Task: estimate the r²SCAN on HSE06 geometries result for a defect pair of a vacancy on the nitrogen sublattice and a germanium-for-silicon substitution in β-silicon nitride (charge 0, spin 1/2, on the N site with 3 Si at a mean 1.73 Å, about Cs symmetry, nucleus: N with 3 Si at 1.73 to 1.75 Å, 3.69 Å from the atom with the most spin, mean of 2 alike).
Answer: ¹⁴N nuclear quadrupole coupling constant -2.28 MHz and Voronoi spin population of the atom 0.016 electrons